When an O atom (bonded to 1 In, 1 Ga and 2 Zn; 3.46 Å from the defect) at interstitial H (charge +1; as a hydroxyl; nearest metals Ga at 2.3 Å, Zn at 2.5 Å, Zn at 2.7 Å, In at 2.8 Å and In at 3.5 Å) in amorphous InGaZnO4 cooled from the melt at 270 K/ps is calculated with r²SCAN (remark: such values missed their lab check; a learned potential made the glass; includes a lasting rearrangement of the glass), the quadrupole coupling C_Q of ¹⁷O is 2.43 MHz and the field-gradient asymmetry η is 0.48.